DFT results

According to PBEsol, a (11-20) slab of trigonal CdPb₂SeTe₂ [P3m1] (6.6 Å thick) has an electron affinity of 4.1 eV. At the vdW-DF-cx level, rock-salt TiN shows a density of states within about 0.4 eV of the Fermi level of 0.406 states/eV per atom, a shear modulus (Hill average) of 200.0 GPa, a Young's modulus (Hill average) of 489.8 GPa, an elastic constant C11 of 634.7 GPa, an elastic constant C12 of 126.5 GPa and an elastic constant C44 of 170.4 GPa. In experiments on it, the shear modulus is 173 GPa (Brillouin scattering), the Young's modulus is 350 GPa, the C11 is 625 GPa (cubic), the C12 is 165 GPa (cubic) and the C44 is 163 GPa (cubic). At the HSE06 level, monoclinic ErNaCl₄ [P2/c] shows a largest spin moment on one atom of 2.960 μB. According to r²SCAN, Ga substituting for Ti in TiRh3 [Pm-3m] (1 in 8) has a lattice constant a of 3.819 Å, a mean distance from the doped site to its 12 nearest neighbours of 2.698 Å and a change in volume per atom of -0.124 %. At the PBEsol level, monoclinic InMoO₄ [P2₁/c] shows a volume of 12 Å³ per atom. According to HSE06, a (11-20) slab of hexagonal Cu₂Nb [P6/mmm] (8.5 Å thick) has a calculated band gap of 0.0 eV. At the r²SCAN level, tetragonal WNb₈ [I4/mmm] shows a volume of 18 Å³ per atom. At the PBEsol level, a neutral Mg vacancy in MgCdSTe [I212121] (32-atom cell) (remark: doubtful) shows a net spin moment of the cell of 0.415 μB and a largest spin moment on one atom of 0.098 μB. According to r2SCAN+rVV10, the (001) surface of orthorhombic CaZrO3 [Pnma] (8.3 Å film) has a surface energy of 1.5 J/m². At the DD-r2SCANH level, CuBC4N4 [P-43m] shows a calculated widest gap near the Fermi level of 6.398 eV and a calculated gap between filled and empty levels of 6.398 eV. According to LDA, a (11-20) slab of trigonal BiGaCsH [P3m1] (11.3 Å thick) has an ionization potential of 3.9 eV. According to PET-OMat-S (machine-learned potential), monoclinic Al₃Fe₂Re [P2/m] has a volume of 13 Å³ per atom.